DFT results

Task: estimate the HSE06 result for a sheet of WS2.
Answer: E_vac − E_CBM 3.61 eV

Task: estimate the PBE result for L10 PdZn in P4/mmm.
Answer: D(E) averaged from about 0.2 eV below to about 0.2 eV above E_F 0.225 states/eV per atom and ⟨v_F⟩ 10.50 10⁵ m/s

Task: estimate the SevenNet-0 (machine-learned potential) result for a Ta_Nb center in hexagonal MoNbS4 in P-6m2, No. 187 (1/4 substitution) (remark: doubtful: it includes the strain energy of another functional's geometry).
Answer: substitution energy E_sub -0.18 eV

Task: estimate the vdW-DF-C09 result for LiZnSb in Pmmn (under +0.5% of biaxial strain in the (100) plane).
Answer: D(E) averaged from about 0.4 eV below to about 0.4 eV above E_F 0.092 states/eV per atom

Task: estimate the PBEsol result for an atomically thin sheet of Al2SeTe.
Answer: E_vac − E_CBM 3.78 eV

Task: estimate the PBEsol+D3(BJ) result for a (110)-oriented surface of chalcopyrite AgGaSe2 in I-42d, No. 122 (thickness t = 4.3 Å) (remark: doubtful: it includes the strain energy of another functional's geometry).
Answer: specific surface energy 0.52 J m⁻²

Task: estimate the HSE06@PBE result for a film with its surfaces parallel to the (001) planes of ClNa (≈14 Å thick, Na → Ag substitution at the outermost Na sites).
Answer: computed minimum vertical band gap 4.630 eV

Task: estimate the PBE result for a (010)-oriented surface of monoclinic As3Ga5Sb2 in Cm, No. 8 (thickness t = 6.3 Å).
Answer: E_vac − E_CBM 4.59 eV

Q: What does r2SCAN give for a sheet of ZrSnSe4 in P2/m (1 layer)?
A: The work function φ is 6.09 eV.

Q: What does PBE give for the (10-10) surface of ZrTi2N3 in P-3m1 (10.6 Å film) (remark: doubtful: it includes the strain energy of another functional's geometry)?
A: The specific surface energy is 2.54 J m⁻².

Task: estimate the r2SCAN result for rhombohedral Ag3BrS in R3, No. 146.
Answer: lattice constant a 6.764 Å and lattice constant c 8.467 Å

Task: estimate the optB88-vdW result for an atomically thin sheet of trigonal LiS4Ta2 in P-3m1, No. 164 (1 monolayer).
Answer: work function φ 5.99 eV

Task: estimate the GLLB-SC result for vacancy-ordered double perovskite Cl6Cs2Sn.
Answer: computed minimum vertical band gap 5.090 eV
When Cl6Cs2Sn (Fm-3m) is measured, the band gap is 3.9 eV (vacancy-ordered double perovskite).

Q: What does LDA give for a (110)-oriented surface of zinc-blende AsIn (thickness t = 13.1 Å) (remark: doubtful: it includes the strain energy of another functional's geometry)?
A: The specific surface energy is 0.62 J m⁻².
Experimentally, the (110) surface of AsIn (F-43m) has a surface energy of 0.43 J/m² (single crystal, (110) face, indentation).

Q: What does PBE+D3(BJ) give for a neutral Mo vacancy in 2H-MoS2 in P63/mmc (24-atom cell)?
A: The mean outward NN displacement Δr around the defect is -0.017 Å and the largest displacement of a host atom is 0.029 Å.

Q: What does PBEsol give for a v_Se (q = 0) center (next to 3 Ge and 3 Se) in rhombohedral GeSb2Se4 in R-3m, No. 166 (supercell size: 28 atoms)?
A: The D(E) averaged from about 0.4 eV below to about 0.4 eV above E_F is 0.364 states/eV per atom.

Q: What does PBEsol give for Lu2Si2O7 in C2/m?
A: The highest zone-center phonon frequency of the computed cell is 1088 cm-1.

Q: What does PBE give for rhombohedral AgAs4Co in R-3m, No. 166?
A: The atomic volume is 18.6 A^3/atom.

Task: estimate the PBE result for a (001)-oriented surface of rock-salt HfN in Fm-3m, No. 225 (thickness t = 20.4 Å).
Answer: specific surface energy 1.45 J m⁻²

Task: estimate the optB88-vdW result for an atomically thin sheet of hexagonal Se2Ta in P6_3/mmc, No. 194 (3 ML).
Answer: D(E) averaged from about 0.2 eV below to about 0.2 eV above E_F 0.831 states/eV per atom

Task: estimate the LDA result for a sheet of SnCuO2 (remark: doubtful).
Answer: D(E) averaged from about 0.4 eV below to about 0.4 eV above E_F 0.317 states/eV per atom

Q: What does PBE give for rhombohedral Co6PdPtSi8 in R3, No. 146?
A: The density ρ is 7.770 g/cm³, the average distance from each atom to its closest neighbor is 2.355 Å, the lattice constant a is 6.399 Å, the lattice constant c is 15.91 Å, the average distance d_avg from Pd to the 13 nearest atoms is 2.623 Å and the average distance d_avg from Pt to the 13 nearest atoms is 2.637 Å.

Task: estimate the vdW-DF-C09 result for orthorhombic C2Hf2N3Zr3 in Immm, No. 71 (remark: doubtful: it includes the strain energy of another functional's geometry).
Answer: ΔH_f -1.81 eV atom⁻¹

Task: estimate the r2SCAN result for a (010)-oriented surface of monoclinic GeMoSi5W2 in Cm, No. 8 (thickness t = 4.6 Å).
Answer: D(E) averaged from about 0.2 eV below to about 0.2 eV above E_F 0.486 states/eV per atom

Q: What does SevenNet-l3i5 (machine-learned potential) give for trigonal AlHfN2ScZr3 in P3m1, No. 156?
A: The incompressibility is 133 GPa.

Task: estimate the PBE result for a (11-20)-oriented surface of rhombohedral CNVW in R3m, No. 160 (thickness t = 7.6 Å).
Answer: specific surface energy 2.17 J m⁻²

Q: What does PBE give for cubic InPbTa6 in Pm-3, No. 200?
A: The lattice constant a is 5.348 Å.

Q: What does HSE06@PBE give for a (001)-oriented surface of orthorhombic Mg4O5Zn in Immm, No. 71 (thickness t = 22.6 Å)?
A: The E_vac − E_CBM is 2.53 eV.

Task: estimate the PBEsol result for Co substituting for Ni in LaNiSi in I41md (under -1.5% of biaxial strain in the (001) plane (on the ordered crystal's own axes), 1 in 10).
Answer: lattice constant a 4.079 Å, lattice constant c 13.98 Å, ⟨d⟩ from the doped site to its 3 NNs 2.321 Å and relative variation of the volume per atom -0.226 %

Q: What does r2SCAN give for cubic Ta in Im-3m, No. 229?
A: The D(E) averaged from about 0.4 eV below to about 0.4 eV above E_F is 1.237 states/eV per atom.

Task: estimate the PBEsol result for a Cu_P (q = 0) center in hexagonal CuPSr in P6_3/mmc, No. 194 (24-atom host supercell, chemical potentials taken from the elemental phases).
Answer: defect formation enthalpy ΔH_f 3.19 eV

Task: estimate the r2SCAN result for InGaAsSb in Pmm2.
Answer: lattice constant a 4.296 Å, b lattice parameter 4.336 Å and lattice constant c 6.161 Å